Computed values

fourth transition state in the aqueous cleavage of the Si-N bond of SiF3-NHSiH3 (a cluster model of silicon nitride) by water (helped by H3PO4), 3 further explicit waters, etchant at 1 mol/L, associative path; at this point: H transfer by ωB97M-V/SMD//B3LYP-D4 → Si-N WBO (bond to leaving group) 0.46, partial charge on the central Si from IAO population analysis 1.93 e, intrinsic atomic orbital (IAO) charge of the departing nitrogen -0.93 e
first transition state in the aqueous cleavage of the Si-N bond of Si(NH2)3-NHSiH3 (a cluster model of silicon nitride) by water, 3 further explicit waters, in pure water, associative path; at this point: Si-O forms by ωB97M-V/SMD//B3LYP-D4 → Si-N WBO (bond to leaving group) 0.77, partial charge on the central Si from IAO population analysis 1.74 e, intrinsic atomic orbital (IAO) charge of the departing nitrogen -1.19 e, Si-O Wiberg bond order (forming bond) 0.13
the fifth intermediate in the aqueous cleavage of the Si-N bond of Si(NH2)3-NH2 (a cluster model of silicon nitride) by water (helped by HF), 3 further explicit waters, etchant at 1 mol/L, associative path; at this point: adduct by ωB97M-V/SMD//B3LYP-D4 → Si-N WBO (bond to leaving group) 0.43, partial charge on the central Si from IAO population analysis 1.74 e, intrinsic atomic orbital (IAO) charge of the departing nitrogen -0.76 e, Wiberg bond index (WBI) for the new Si-O bond 0.72
second transition state in the aqueous cleavage of the Si-N bond of Si(OH)3-NHSiF3 (a cluster model of silicon nitride) by acid hydrolysis with H3O⁺, 3 further explicit waters, etchant at 1 mol/L, associative path; at this point: Si-N breaks and H transfer by ωB97M-V/SMD//B3LYP-D4 → Si-N WBO (bond to leaving group) 0.25, partial charge on the central Si from IAO population analysis 1.90 e, intrinsic atomic orbital (IAO) charge of the departing nitrogen -1.00 e
fourth transition state in the aqueous cleavage of the Si-N bond of Si(NH2)2(OH)-NHSiH3 (a cluster model of silicon nitride) by H2SO4, 3 further explicit waters, etchant at 1 mol/L, its parts already together, associative path; at this point: H transfer by ωB97M-V/SMD//B3LYP-D4 → Si-N WBO (bond to leaving group) 0.62, partial charge on the central Si from IAO population analysis 1.80 e, intrinsic atomic orbital (IAO) charge of the departing nitrogen -1.09 e
second transition state in the aqueous cleavage of the Si-N bond of Si(OH)3-NH2 (a cluster model of silicon nitride) by HF with H3O⁺, 3 further explicit waters, etchant at 1 mol/L, its parts already together, associative path; at this point: Si-N breaks and H transfer by ωB97M-V/SMD//B3LYP-D4 → Si-N WBO (bond to leaving group) 0.09, partial charge on the central Si from IAO population analysis 1.99 e, intrinsic atomic orbital (IAO) charge of the departing nitrogen -0.86 e
first intermediate in the aqueous cleavage of the Si-N bond of Si(NHSiH3)(OSiH3)(OH)-NHSiH3 (a cluster model of silicon oxynitride) by water (helped by H3PO4), 3 further explicit waters, etchant at 1 mol/L, associative path; at this point: adduct by ωB97M-V/SMD//B3LYP-D4 → Si-N WBO (bond to leaving group) 0.42, partial charge on the central Si from IAO population analysis 1.80 e, intrinsic atomic orbital (IAO) charge of the departing nitrogen -0.93 e
third transition state in the aqueous cleavage of the Si-N bond of Si(OH)3-NH2 (a cluster model of silicon nitride) by water (helped by ethylenediamine), 3 further explicit waters, etchant at 1 mol/L, associative path; at this point: Si-N breaks by ωB97M-V/SMD//B3LYP-D4 → Si-N WBO (bond to leaving group) 0.21, partial charge on the central Si from IAO population analysis 1.87 e, intrinsic atomic orbital (IAO) charge of the departing nitrogen -0.80 e
fifth transition state in the aqueous cleavage of the Si-N bond of Si(NH2)2F-NHSiH3 (a cluster model of silicon nitride) by HCl, 3 further explicit waters, etchant at 1 mol/L, its parts already together, associative path; at this point: Si-N breaks by ωB97M-V/SMD//B3LYP-D4 → Si-N WBO (bond to leaving group) 0.13, partial charge on the central Si from IAO population analysis 1.74 e, intrinsic atomic orbital (IAO) charge of the departing nitrogen -0.99 e
the second intermediate in the aqueous cleavage of the Si-N bond of Si(NH2)2(OH)-NHSiH3 (a cluster model of silicon nitride) by H2PO4⁻, 3 further explicit waters, etchant at 1 mol/L, associative path; at this point: adduct by ωB97M-V/SMD//B3LYP-D4 → Si-N WBO (bond to leaving group) 0.41, partial charge on the central Si from IAO population analysis 1.78 e, intrinsic atomic orbital (IAO) charge of the departing nitrogen -0.95 e
first transition structure in the reaction where HF cleaves the Si–N bond of Si(NH₂)₂(OH)–NH₂ (a molecular model of silicon nitride) in water, 3 further explicit waters, etchant at 1 mol/L, associative path; at this point: Si-F forms by ωB97M-V/SMD//B3LYP-D4 → Si-N WBO (bond to leaving group) 0.81, partial charge on the central Si from IAO population analysis 1.83 e, intrinsic atomic orbital (IAO) charge of the departing nitrogen -1.02 e, Si-F Wiberg bond order (forming bond) 0.10
the second intermediate in the aqueous cleavage of the Si-N bond of Si(NH2)2-NH in the ring Si(NH2)2NH(SiH2NH)2 (a cluster model of silicon nitride) by HF2⁻, 3 further explicit waters, etchant at 1 mol/L, associative path; at this point: adduct by ωB97M-V/SMD//B3LYP-D4 → Si-N WBO (bond to leaving group) 0.43, partial charge on the central Si from IAO population analysis 1.77 e, intrinsic atomic orbital (IAO) charge of the departing nitrogen -0.98 e, Wiberg bond index (WBI) for the new Si-F bond 0.48